When a neutral Te-site vacancy in hexagonal Ti₆PtTe₂ in P6̄2m (27-atom host supercell) is calculated with PBEsol, the density of states N(E) averaged over approximately EF ± 0.4 eV is 1.069 states/eV per atom.

When Mn substituting for Sn in 2H-SnS₂ in P3̄m1 (substitution level 1/9) is calculated with LDA (remark: doubtful: it includes the strain energy of another functional's geometry), the substitution energy E_sub is 0.10 eV.

When La2Ru5Si4 in Fmmm is calculated with PET-OMat-S (machine-learned potential), the bulk elastic modulus is 144 GPa.

We ran HISS on a neutral H interstitial in rhombohedral PdPbF₆ in R3̄m (32-atom host supercell) and found that its calculated maximum bandgap in the neighbourhood of the Fermi energy is 3.346 eV, its calculated energy gap between occupied and unoccupied states is 3.346 eV, its total spin magnetic moment of the cell is 1 Bohr magnetons and its highest spin magnetic moment among all atomic sites is 0.682 Bohr magnetons.

We ran PBEsol on a hexagonal Ni₆Zn₂Ge(101̄0) slab in P6̄2m (5.9-Å-thick slab) and found that its density of states N(E) averaged over approximately EF ± 0.2 eV is 0.985 states/eV per atom.

When Pt substituting for Si in cubic perovskite SrSiO₃ (substitution level 1/8) is calculated with LDA, the calculated maximum bandgap in the neighbourhood of the Fermi energy is 1.761 eV and the calculated energy gap between occupied and unoccupied states is 1.761 eV.

When Pd8AuSn2 in Immm is calculated with PBEsol, the density of states N(E) averaged over approximately EF ± 0.4 eV is 0.464 states/eV per atom, the shear modulus (VRH average) is 44.94 GPa, the E_Hill is 123.5 GPa, the Poisson's ratio from the Hill-averaged bulk and shear moduli is 0.374, the longitudinal sound speed in the polycrystalline material is 4.326 km/s and the transverse wave speed cT in a polycrystalline solid is 1.938 km/s.

When a monoclinic CuNi₃Sn₂Sb(010) slab in Cm (4.0-Å-thick slab) is calculated with PBEsol, the E_surf is 1.27 J m-2.

When a tetragonal Zr₄PtCu(100) slab in I422 (6.6-Å-thick slab) is calculated with r²SCAN+SOC, the density of states N(E) averaged over approximately EF ± 0.2 eV is 1.123 states/eV per atom.

When orthorhombic BiAlO₃ in Pcca is calculated with r2SCAN, the volume is 13.3 Å3/atom.

We ran HSE06 on a monoclinic Zr₂VTe₄(110) slab in C2/m (11.2-Å-thick slab) and found that its magnetic moment per atom is 0.34 μ_B/atom.

We ran HISS on Si substituting for Ga (next to 7 Ga, 6 Ni and 1 Sc) in ScNi5Ga7 in Imm2 (7.14% Si) (remark: doubtful: the average over energy may be far from the value at the Fermi level itself, and can even change the other way) and found that its density of states N(E) averaged over approximately EF ± 0.4 eV is 0.302 states/eV per atom.

We ran mBEEF on Ga substituting for Rh in tetragonal CaRhN in P4₂/mmc (substitution level 1/8) (remark: doubtful: it includes the strain energy of another functional's geometry) and found that its substitution energy E_sub is 0.65 eV.

We ran HSE06 on a neutral N interstitial in rhombohedral Ca₂Pt₃Zn in R3̄m (24-atom host supercell) and found that its density of states N(E) averaged over approximately EF ± 0.4 eV is 0.270 states/eV per atom.

We ran HSE06+D3(BJ) on InGa3TeSe3 in P1 and found that its calculated maximum bandgap in the neighbourhood of the Fermi energy is 0.832 eV and its calculated energy gap between occupied and unoccupied states is 0.832 eV.

When an orthorhombic Pd₅Sn₂(010) slab in Ibam (12.5-Å-thick slab) is calculated with HSE06 (remark: doubtful: it includes the strain energy of another functional's geometry), the E_surf is 1.41 J m-2.